Formula & Method & Remark & ΔE$_{seg}$ (reference: most stable solute site in bulk Rh, negative = segregation favored) [eV] \\
\hline
Ta diffusion along the Σ5 (001) twist grain boundary in fcc Rh & r²SCAN & this method missed its lab check & -0.18 \\